Computed values

A15 Ti$_{3}$Au, Cr atom occupying an Au lattice site (CrAu), substituted fraction x = 1/8; r²SCAN; lattice parameter a: 5.073 Å; average nearest-neighbor distance at the 12-coordinate dopant site: 2.769 Å; relative change in volume per atom: -0.661 %
Sr$_{5}$IrSnN$_{2}$ (space group No. 123), neutral N vacancy (VN), cell size N$_{atoms}$ = 36; r²SCAN (remark: not the ground state); average outward movement of the atoms coordinating the defect site: -0.051 Å; maximum displacement of a host atom from its unrelaxed position: 0.085 Å
ScHfZnIn (space group No. 99); PBEsol; bulk modulus: 96 GPa
NiB (space group Cmcm); WC; D(E) averaged from about 0.4 eV below to about 0.4 eV above E$_{F}$: 0.316 states/eV per atom
La$_{2}$ScGe$_{2}$ (space group No. 127), neutral Ge self-interstitial (Ge$_\text{i}$), cell size N$_{atoms}$ = 30; r²SCAN+SOC; D(E) averaged from about 0.4 eV below to about 0.4 eV above E$_{F}$: 0.666 states/eV per atom
Sr2Rh3Pt (space group R-3m), neutral Sr vacancy, 24-atom cell; OFR2; D(E) averaged from about 0.4 eV below to about 0.4 eV above E$_{F}$: 1.133 states/eV per atom
CdHgS2 (space group I-42d); r²SCAN; E$_{f}$: -0.5 eV atom⁻¹
barium nickel trioxide (space group No. 186), Cd atom occupying a Ni lattice site (CdNi), substituted fraction x = 1/6; PBEsol (remark: doubtful: the moment doesn't fit the electron count, so bands are partly filled on this k-mesh); calculated largest eigenvalue gap in the neighborhood of the Fermi level: 1.120 eV; calculated energy gap between occupied and unoccupied states: 0.000 eV
W2OF8 (space group C2/m); LDA; calculated largest eigenvalue gap in the neighborhood of the Fermi level: 4.293 eV; calculated energy gap between occupied and unoccupied states: 0.000 eV
α-germanium(II) telluride, Ti atom occupying a Ge lattice site (TiGe), substituted fraction x = 1/16; TM (remark: doubtful: it includes the strain energy of another functional's geometry); substitution energy E$_{sub}$: -0.4 eV
D022 niobium trialuminide, Sc atom occupying a Nb lattice site (ScNb), 20% Sc-doped; HSE06; D(E) averaged from about 0.4 eV below to about 0.4 eV above E$_{F}$: 0.239 states/eV per atom
Zr2Pd3Te10 (space group P-1), neutral Pd-on-Te antisite (site 1 of 5), 30-atom cell; HSE06; D(E) averaged from about 0.4 eV below to about 0.4 eV above E$_{F}$: 0.300 states/eV per atom
Ti6PdBi (space group Pm-3), Sb substituting for Bi, 1 in 4; PBEsol; substitution energy E$_{sub}$: -1.1 eV
TiVO4 (space group Imm2), (010) surface, 5.6 Å film; HSE06; net spin moment: 0.2 μB/atom
Nb$_{4}$Cr$_{4}$CN$_{3}$ (space group No. 38), Cl atom occupying a N lattice site (ClN) (site 2 of 2), substituted fraction x = 1/6; HSE06; substitution energy E$_{sub}$: 4.8 eV
wurtzite BN, Cu substituting for B, 1 in 24; r²SCAN-L (remark: doubtful: it includes the strain energy of another functional's geometry); substitution energy E$_{sub}$: 7.9 eV
Sr3Au2Al7 (space group R-3m); r²SCAN; D(E) averaged from about 0.4 eV below to about 0.4 eV above E$_{F}$: 0.380 states/eV per atom
CaMgP (space group No. 139), neutral Mg vacancy (VMg), 30-atom cell, μ$_{i}$ = μ$_{i}$(pure element); PBEsol; defect formation energy: 0.8 eV
Ag$_{3}$AuSn$_{4}$Sb$_{4}$ (space group No. 215); MACE-MPA-0 (machine-learned potential); Hill-averaged shear modulus G$_{H}$: 3.29 GPa; modulus of elasticity (Hill average): 9.68 GPa; ω$_{max}$(Γ) of the simulation cell: 115.2 cm⁻¹; excess enthalpy over a mechanical mixture of F-43m AgSnSb and F-43m AuSnSb: 1.521 meV/atom; Voigt-Reuss-Hill Poisson ratio ν$_{VRH}$: 0.470; longitudinal wave velocity of the polycrystalline aggregate: 2.792 km/s
Al$_{2}$SSe$_{2}$ (space group No. 109), Cl atom occupying a S lattice site (ClS), substituted fraction x = 1/6; r²SCAN; calculated energy gap between occupied and unoccupied states: 0.000 eV
Cu$_{3}$BiS$_{4}$ (space group No. 215); optPBE-vdW; D(E) averaged from about 0.4 eV below to about 0.4 eV above E$_{F}$: 0.677 states/eV per atom
V$_{6}$Mo$_{2}$Mn(001) surface (space group No. 12), 18.9 Å thick film; LDA; D(E) averaged from about 0.2 eV below to about 0.2 eV above E$_{F}$: 1.048 states/eV per atom
Y$_{2}$ZrAs$_{3}$(110) surface (space group No. 139), 5.6 Å thick film; HSE06; D(E) averaged from about 0.2 eV below to about 0.2 eV above E$_{F}$: 0.226 states/eV per atom
NaAgO (space group Cmme); r²SCAN; lattice parameter a: 5.639 Å; b: 6.115 Å; cell length c: 5.315 Å